DFT results

InAl3N2As2 (Cm); PBEsol; volume: 17.3 Å³/atom
LaYCu2O4 (P-3m1); LDA; calculated band gap: 2.48 eV